Simulation summary

(10$\bar{1}$0)-oriented Ti$_3$MoAl$_2$ surface (P$\bar{3}$m1, #164), 15.4 Å film | MACE-MPA-0 (machine-learned potential) | E$_{surf}$: 2.0 J m-2
Cd$_4$SnS$_5$ (I4/mmm, #139) | GGA-PBEsol | density of states N(E) averaged over approximately E$_F$ ± 0.2 eV: 0.128 states/eV per atom | G$_{VRH}$: 33.22 GPa | Young's modulus (Voigt–Reuss–Hill average): 87.10 GPa | elastic tensor component C$_{11}$: 113.2 GPa | elastic tensor component C$_{12}$: 66.45 GPa | elastic tensor component C$_{13}$: 47.87 GPa
NiB (I41/amd), (110) surface, 4.1 Å film | r2SCAN+rVV10 | E$_{surf}$: 1.9 J m-2
(11$\bar{2}$0)-oriented InSn$_2$Te$_3$ surface (P$\bar{3}$m1, #164), 6.6 Å film | r2SCAN+SOC (remark: doubtful: it includes the strain energy of another functional's geometry) | E$_{surf}$: 0.3 J m-2
(100)-oriented Fe$_2$PdAl$_2$B$_2$ surface (Cmmm, #65), 4.3 Å film | HSE06 | net magnetization: 0.7 Bohr magnetons per atom
Y$_2$Ni$_2$Te (P$\bar{6}$m2, #187) | GGA-PBEsol | lowest zone-centre optic mode frequency (negative when imaginary): 86.40 1/cm
Ni$_{12}$AgSn$_3$ (P4/mmm, #123) | rev-vdW-DF2 | density of states N(E) averaged over approximately E$_F$ ± 0.4 eV: 1.083 states/eV per atom | spin polarization near the Fermi level: -19.37 % | max. atomic spin moment m$_s$: 0.408 μB
Na$_2$BeS$_2$ (C2/c, #15), P$_{\mathrm{S}}$ center, 1 in 12 | LDA | computed widest band gap in the vicinity of the Fermi level: 2.376 eV | computed E$_{LUMO}$ − E$_{HOMO}$: 0.320 eV
orthorhombic Ga$_2$Se$_3$, neutral Se$_{\mathrm{i}}$ center, 45-atom cell, Se-rich | r2SCAN+D3(BJ)-ATM (remark: doubtful: it includes the strain energy of another functional's geometry) | defect formation energy: 1.5 eV
(11$\bar{2}$0)-oriented Mg$_2$Cd$_3$S$_4$Te surface (R3m, #160), 6.3 Å film | HSE06 | computed direct gap E$_g$,dir: 2.688 eV
Na$_4$AgCuP$_2$ (C2/m, #12), Mg$_{\mathrm{Cu}}$ center, 1 in 4 | r²SCAN | a-axis lattice constant: 7.090 Å | cell length b: 8.640 Å | unit-cell parameter c: 5.410 Å | average distance from the dopant site to its 2 nearest neighbors: 2.419 Å | relative change in volume per atom: 1.940 %
Ti$_{12}$ZnGa$_3$ (P4/mmm, #123), neutral V$_{\mathrm{Ti}}$ center (site 2 of 5), 32-atom cell | HSE12s | density of states N(E) averaged over approximately E$_F$ ± 0.4 eV: 0.800 states/eV per atom
BaAg$_3$Sn (I4mm, #107), Cd$_{\mathrm{Ag}}$ center (5-fold site), 1 in 15 | HSE06 (remark: doubtful: it includes the strain energy of another functional's geometry) | ΔE$_{sub}$: -0.3 eV
Pt3Al (P4/mbm), Co substituting for Al, 1 in 8 | r²SCAN | a-axis lattice constant: 5.470 Å | unit-cell parameter c: 7.876 Å | average distance from the dopant site to its 10 nearest neighbors: 2.688 Å | relative change in volume per atom: -0.119 %
CsMg2Zn2As3 (P-4m2), neutral As-on-Mg antisite, 32-atom cell, from the pure elements | r²SCAN | defect formation energy: 3.0 eV
Mg4NiB15 (P1), far pair | PET-OMat-S+D3(BJ) (machine-learned potential) (remark: doubtful: the cells may differ in a second way, such as a distortion that only some of them made, so their differences needn't come from the stated change) | binding energy E$_b$ of the defect pair (negative for attraction): -0.610 eV
SrMg$_5$Se$_5$S (Cm, #8) | PET-OMAD-S (machine-learned potential) | E$_{form}$: -1.4 eV per atom
(100)-oriented RbBa$_2$TaO$_5$ surface (Immm, #71), 8.1 Å film | GGA-PBEsol | computed direct gap E$_g$,dir: 2.499 eV
MgScRhZn (F$\bar{4}$3m, #216), Pd$_{\mathrm{Rh}}$ center, 1 in 8 | r2SCAN+SOC | ΔE$_{sub}$: -0.2 eV
Au5GaSn4 (P1), neutral Au vacancy (site 4 of 5), 30-atom cell, from the pure elements | optB88-vdW (remark: doubtful: it includes the strain energy of another functional's geometry) | defect formation energy: 0.3 eV
SrCaAg$_2$O$_4$ (P$\bar{1}$, #2) | GGA-PBEsol (remark: doubtful) | relative permittivity ε$_r$ (electronic contribution, averaged over directions): 14.93 | static refractive index n(0) averaged over directions: 3.864
Pd$_2$SeS$_3$ (Pc, #7), free-standing 2D crystal, 3 layers | r2SCAN+rVV10 | energy of cleavage: 0.5 J m-2
(10$\bar{1}$0)-oriented RhZn$_2$Al$_6$ surface (P$\bar{6}$2m, #189), 6.1 Å film | HSE03 (remark: doubtful: it includes the strain energy of another functional's geometry) | E$_{surf}$: 0.9 J m-2
HfCu$_8$In$_3$ (Cm, #8), Ag$_{\mathrm{In}}$ center (next to 12 Cu, 3 Hf and 1 In), 1 in 9 | GGA-PBEsol | density of states N(E) averaged over approximately E$_F$ ± 0.4 eV: 0.246 states/eV per atom